Computed values

gas-phase oxidative addition of Cl2 to MoCl4 to form MoCl6 | ωB97M-V//ωB97X-D3(BJ) (remark: this method missed its lab check on activation energies) | activation enthalpy at 298 K relative to the separated reactants on the triplet surface 95.8 kJ mol⁻¹
clean anatase TiO2(101) surface, Cl atom (in Cl3Si; bonded to Si) of reacted SiCl4 (split into Cl3Si (on O and Ti) and Cl (on Ti)), surface coverage 0.86 nm⁻² | r2SCAN on r2SCAN+rVV10 geometries (remark: other products may be lower) | Bader charge on Cl in the ground state -0.71 e | Bader atomic charge q(Cl) in the core-hole final state, hole charge counted 0.05 e | increase in the adsorbate's Bader electron population with the core hole (an overestimate of the charge transfer) 0.21
clean InP(110), recoil ejection of In from the surface, In sitting 0.64 Å below the top atom, 3-fold coordinated to substrate P, one run after a 6.812 eV kick straight out along the normal, lateral cell area 1.47 nm², 0 K | r2SCAN molecular dynamics | maximum attractive force on the departing In atom 2.42 eV/Å | upward displacement of the In atom at maximum force 1.16 Å | polar ejection angle θ as the In clears the surface 10 ° | lateral translational energy of In upon detachment from the surface 0.03 eV | kinetic energy Ek of the slab as the indium atom comes free of the surface 0.64 eV | greatest atomic displacement in the substrate at the instant the recoiling In escapes 0.85 Å
amorphous In-Ga mixed oxide with a molar In-to-Ga ratio of 1:2, Ga atom (neighbours O at 1.86, 1.91, 1.93 and 1.97 Å; nearest metal In at 3.08 Å; 2.0 Å from the defect) at an O vacancy (charge +1; the missing O was bonded to 1 In and 2 Ga; nearest metals Ga at 2.0 Å, In at 2.0 Å, Ga at 2.5 Å, Ga at 3.0 Å and Ga at 3.4 Å) | DFT-r2SCAN (remark: not checked against measurements; a learned potential made the glass; this method's Ga and In couplings were 30 to 70% too small in two measured radicals; the isotropic part lacks core polarization; this form is never the stable one in HSE06) | ⁶⁹Ga isotropic HFC constant 283 MHz | smallest-magnitude principal value of the ⁶⁹Ga hyperfine tensor 268 MHz | intermediate-magnitude principal component of the gallium-69 hyperfine interaction 270 MHz | principal value of A(⁶⁹Ga) with the largest magnitude 311 MHz
dissociation of adsorbed Rh(hfac)(CO)2 into adsorbed Rh(hfac)(CO) and adsorbed CO on Rh(211) carrying 10.1 preadsorbed H atoms per nm², 1.78 nm² cell, hfac: hexafluoroacetylacetonate | RPBE//rev-vdW-DF2 (remark: it binds differently on the clean surface) | change in apparent activation energy relative to the clean surface, both measured from the gas phase 1.17 eV
a single Hf adatom on bare AlN(10-10) | transition-state theory on PBEsol with r2SCAN+rVV10's prefactor (remark: the same calculation in r2SCAN+rVV10 missed its lab check on barriers; the adatom is metastable, as it's lower once it enters or rearranges the surface) | surface-diffusion hop rate per path, second-lowest-barrier direction, 25 °C 6.1e-47 s⁻¹ | surface-diffusion hop rate per path, second-lowest-barrier direction, 100 °C 5.4e-35 s⁻¹ | surface-diffusion hop rate per path, second-lowest-barrier direction, 250 °C 2.3e-21 s⁻¹ | surface-diffusion hop rate per path, second-lowest-barrier direction, 400 °C 8.2e-14 s⁻¹
clean Si(001)-2×1, band of the Si-O stretch of OH bonded to Si (mixed with the motion of the slab's own bonds; bend of OH bonded to Si; one mode per cell) at the reacting site after the step H2O(g) → OH* + H* (at the two atoms of one dimer (bare Si and bare Si)), 2.4 nm² cell | DFT-PBEsol (remark: the product may have lower forms) | harmonic frequency ω 860 cm^-1
vacant oxygen site near the boundary between (001)-oriented SnO and its amorphous Al2O3 overlayer, site in the amorphous Al2O3 film, 3.8 Å off interface 2, CN = 3 (Al) | HSE06+D3(BJ) (remark: one site in one model; this method missed its lab check) | isotropic Al-27 hyperfine coupling constant of the atom with the largest spin density, charge state +1 686.1 MHz
HCOOH* dissociation to COOH* and H* on the Ir(111) surface with 1.9 preadsorbed EtCp ligands per nm², surface cell area 1.61 nm² | harmonic transition-state theory on rev-vdW-DF2 (remark: this method missed its lab check on clean surfaces' barriers; any barrier to entering the layer is left out) | base-10 logarithm of the reaction probability per incident gas molecule at 300 °C, if not blocked by the layer -3.7
acetylacetone (enol) adsorbed on Ge(111), with one H on each top Ge atom, 0.80 intact molecules per nm² | r2SCAN+rVV10 (remark: not checked against measurements) | energy of adsorption, negative when adsorption is favorable -0.36 eV
additional N atom in a-Ta50Si20N30, mean over sampled cells, zero-point vibrations neglected | DFT-r2SCAN (remark: not checked against measurements; the glass itself settled at a site, which makes this unsure; exchange with the host's own atoms wasn't searched, and may be easier; for H in metallic glasses such barriers are mostly above the measured ones; a learned potential made the glass) | diffusion activation energy 2.27 eV
Ru (ruthenium) (P63/mmc), ordered In-for-Ru substitution (1 per 16 Ru sites), neutral Ru15In supercell, space group P-6m2, uniaxial tension along [0001], all other stress components relaxed | DFT-r2SCAN (remark: run without spin, though a magnetic state lies lower at the highest stress) | true tensile stress at 15% strain 29.7 GPa | true tensile stress at 17.5% strain 28.5 GPa
amorphous Ga-Zn mixed oxide with a molar Ga-to-Zn ratio of 1:5, O atom (bonded to 1 Ga and 3 Zn; 2.11 Å from the defect) at interstitial H (charge -1; as a hydroxyl; nearest metals Zn at 2.3 Å, Zn at 2.3 Å, Zn at 2.4 Å, Zn at 2.4 Å and Zn at 2.5 Å) | LAK on r2SCAN geometries (remark: such values missed their lab check; a learned potential made the glass; it may ionize in a larger cell; metals trap two of the electrons, and in HSE06 such forms are almost never as stable as charge +1; includes a lasting rearrangement of the glass; the sign means little, as η is near 1) | C_Q(¹⁷O) -2.58 MHz
clean GaN(10-10), band of the symmetric C-H stretch of CH3 bonded to Si (the lower in wavenumber of 2 such; one mode per cell) at the reacting site after the step SiMe3(NMe2) → SiMe3* + NMe2*, cell area 1.0 nm² | rev-vdW-DF2 (remark: the product may have lower forms) | harmonic frequency ω 2888 cm^-1
amorphous Ga-Zn mixed oxide with a molar Ga-to-Zn ratio of 2:1, Ga atom (bonded to 4 O; 3.15 Å from the defect) at an O vacancy holding one H (charge -1; as H on metal; the missing O was bonded to 2 Ga and 1 Zn; nearest metals Ga at 1.7 Å, Zn at 2.0 Å, Ga at 2.5 Å, Zn at 3.0 Å and Ga at 3.1 Å) | DFT-r2SCAN (remark: not checked against measurements; a learned potential made the glass; metals trap two of the electrons; without the cell's charged background, about 0.2 eV higher per unit of positive charge; with the core hole its sign may differ) | initial-state ΔBE(Ga 1s) vs. the Ga mean in the defect-free film -0.06 eV | defect-induced initial-state shift in the Ga 1s binding energy of the same atom 0.14 eV
3-layer H-phase MoTe2 with the stacking sequence AbA-CaC-AbA, site letters run upward through the stack, cations lowercase and anions uppercase | optB86b-vdW (remark: not checked against measurements; sensitive to the choice of valence shells) | interlayer adhesion energy per interface 24.80 meV/Å^2